AlH2F adsorbed on Rh(111); rev-vdW-DF2 (remark: a bond is so stretched that an adsorbate may be little more than its pieces); shortest bond from adsorbate Al to surface Rh: 2.44 Å; shortest bond from adsorbate H to surface Rh: 1.61 Å; Al-F bond length within the adsorbate: 1.66 Å
Al(CH₃)Cl₂ adsorbate on the Al/Rh-terminated RhAl(110) facet; rev-vdW-DF2 (remark: some starts fell apart, so it may be short-lived); shortest bond from adsorbate Al to surface Rh: 2.44 Å; shortest bond from adsorbate Al to surface Al: 2.96 Å; shortest bond from adsorbate Cl to surface Rh: 2.56 Å; shortest bond from adsorbate Cl to surface Al: 2.46 Å; Al-C bond length within the adsorbate: 1.95 Å; C-H bond length within the adsorbate: 1.10 Å